Calculated properties

According to r²SCAN, Li-In co-doped h-BN-like ZnO (25% Li, 25% In of cation sites), constrained to be planar (stress-free, Zn24Li12In12O48 SQS supercell, one configuration) (remark: not checked against measurements) has an energy relative to the wurtzite phase of 43.9 meV per formula unit.
At the LDA level, zinc blende ZnS with Mg on 50% of the cation sites (stress-free, one quasi-random Zn24Mg24S48 cell) (remark: not checked against measurements) shows an energy relative to the wurtzite phase of 3.8 meV per formula unit.
According to LDA, rock salt-type AlN:Li,P (4.17% Li, 4.17% P, relative to all cations) (stress-free, Al44Li2P2N48 SQS supercell, one configuration) (remark: the same calculation in r2SCAN+rVV10 missed its lab check) has an energy relative to the wurtzite phase of 212.7 meV per formula unit.
According to GGA-PBEsol, sphalerite-type AlN with Mg and Hf occupying 12.5% and 12.5% of the cation sublattice, respectively (stress-free, Al36Mg6Hf6N48 SQS supercell, one configuration) (remark: not checked against measurements) has an energy relative to the wurtzite phase of 105.9 meV per formula unit.
According to r2SCAN+rVV10, sphalerite-type AlN with Ga and La occupying 12.5% and 12.5% of the cation sublattice, respectively (stress-free, Al36Ga6La6N48 SQS supercell, one configuration) (remark: not checked against measurements) has an energy relative to the wurtzite phase of 28.5 meV per formula unit.
At the GGA-PBEsol level, Si-substituted Zn0.67Mg0.33O in the zinc blende structure, 4.17% of cation sites, charge-balanced by empty cation sites (4.17% of cation sites) (stress-free, Zn28Mg16Si2O48 SQS supercell, one configuration) (remark: not checked against measurements) shows an energy relative to the wurtzite phase of 38.8 meV per formula unit.
According to r²SCAN, rock salt-type AlN:Mg,Mo (6.25% Mg, 2.08% Mo, relative to all cations) (stress-free, Al44Mg3MoN48 SQS supercell, one configuration) (remark: the same calculation in r2SCAN+rVV10 missed its lab check) has an energy relative to the wurtzite phase of 289.0 meV per formula unit.
According to GGA-PBEsol, layered hexagonal (held flat) AlN with Ca on 25% of the cation sites and Ge on 25% of the cation sites (stress-free, one quasi-random Al24Ca12Ge12N48 cell) (remark: not checked against measurements) has an energy relative to the wurtzite phase of 249.2 meV per formula unit.
According to LDA, layered hexagonal (held flat) Al0.67Sc0.33N with C on 2.08% of the anion sites and O on 2.08% of the anion sites (stress-free, one quasi-random Al32Sc16CN46O cell) (remark: not checked against measurements) has an energy relative to the wurtzite phase of 37.4 meV per formula unit.
At the LDA level, rock salt GaN with Mg on 16.7% of the cation sites and Ta on 8.33% of the cation sites (stress-free, one quasi-random Ga36Mg8Ta4N48 cell) (remark: the same calculation in r2SCAN+rVV10 missed its lab check) shows an energy relative to the wurtzite phase of 514.1 meV per formula unit.
According to r2SCAN+rVV10, chromium-doped GaN, rocksalt phase, doping level 8.33% of cation sites (stress-free, Ga44Cr4N48 SQS supercell, one configuration) (remark: this method missed its lab check; an electronic state is unsure) has an energy relative to the wurtzite phase of 679.1 meV per formula unit.
At the r²SCAN level, B-La co-doped h-BN-like AlN (4.17% B, 4.17% La of cation sites), constrained to be planar (stress-free, Al44B2La2N48 SQS supercell, one configuration) (remark: not checked against measurements) shows an energy relative to the wurtzite phase of 306.5 meV per formula unit.
According to LDA, layered h-Al0.67Sc0.33N (constrained flat) doped with 4.17 cat.% Zn and with O on 4.17% of the anion sites (stress-free, Al30Sc16Zn2N46O2 SQS supercell, one configuration) (remark: not checked against measurements) has an energy relative to the wurtzite phase of 43.1 meV per formula unit.
According to HSE06 on r2SCAN+rVV10 geometries, phosphorus-substituted GaN in the layered hexagonal structure held planar, with 4.17% of anion sites occupied by P (Ga48P2N46 supercell, zero stress) (remark: not checked against measurements) has an energy relative to the wurtzite phase of 509.4 meV per formula unit.
At the LDA level, layered hexagonal (held flat) ZnO with Y on 12.5% of the cation sites and compensating vacancies on 6.25% of the cation sites (stress-free, one quasi-random Zn39Y6O48 cell) (remark: not checked against measurements) shows an energy relative to the wurtzite phase of 121.6 meV per formula unit.
At the HSE06 on r2SCAN+rVV10 geometries level, layered hexagonal (held flat) AlN with Mg on 12.5% of the cation sites and Zr on 12.5% of the cation sites, with the dopants filling adjacent basal planes in turn (Al36Mg6Zr6N48 supercell, zero stress) (remark: not checked against measurements) shows an energy relative to the wurtzite phase of 160.9 meV per formula unit.
At the GGA-PBEsol level, Li-Sc co-doped h-BN-like ZnO (4.17% Li, 4.17% Sc of cation sites), constrained to be planar (stress-free, Zn44Li2Sc2O48 SQS supercell, one configuration) (remark: not checked against measurements) shows an energy relative to the wurtzite phase of 94.0 meV per formula unit.